Q: What does r²SCAN give for sulfur diffusion along the CSL heterointerface of Rh(111) and Al-terminated α-phase Al₂O₃(0001) (lattices matched 3:1 by surface cells, in-plane rotation 30°, Al₂O₃ lattice strained to fit by -2.2% and -2.2%) (remark: this method missed its lab check; an idealized interface; the cell's two interfaces act on each other across the thin layer)?
A: The E_seg relative to the most stable bulk Rh site (negative = bound) is -1.15 eV.

Q: What does r²SCAN give for Cl diffusion along the Σ5 (001) twist grain boundary in fcc Rh (remark: this method missed its lab check; may depend on the cell's width)?
A: The E_seg relative to the most stable bulk Rh site (negative = bound) is -1.52 eV.

Task: estimate the GGA-PBEsol result for Cl diffusion along the Rh(111)/Si-terminated 3C-SiC(111) coincidence interface (lattices matched 4:3 by surface cells, in-plane rotation 30°, SiC lattice strained to fit by 0.7% and 0.7%) (remark: the same calculation in r2SCAN missed its lab check; an idealized interface).
Answer: E_seg relative to the most stable bulk Rh site (negative = bound) -0.92 eV